crystal & symmetry & functional & bulk modulus [GPa] \\
\hline
Hf2BTe MAX phase & - & r²SCAN & 129 \\
Nb2Al2GeSi & Pmma & r²SCAN & 148 \\
TlAl3B4O12 & R32, No. 155 & r2SCAN+rVV10 & 206 \\
InPt2Pa & Amm2, No. 38 & r²SCAN & 148 \\